Computed values

formula & space group & method & calculated band gap [eV] \\
\hline
Cd3HgS4 & R3m & TASK & 1.61 \\